Computed values

- SiO2 on Si(110), Si atom (bonded to 1 H at 1.49 Å and 3 Si at 2.35 to 2.38 Å; 4.2 Å from the defect's centre; 0.9 Å into the Si from the interface) at interstitial H (charge +1; 0.1 Å into the amorphous SiO2 from the interface) in a stack: PBEsol ΔSCF on HSE06 geometries (remark: atoms' shifts narrowly missed their lab check; one small model of the interface; atoms move off their sites; the frozen core made Si's shifts 12% too large in test molecules) ΔE$_{B}$(Si 2p) referenced to the mean E$_{B}$ inside the Si without the defect 0.35 eV, Si 2p initial-state shift with respect to the average binding energy in the interior of the silicon without the defect 0.07 eV, screening contribution to the Si 2p binding-energy shift with respect to the average inside the silicon without the defect 0.28 eV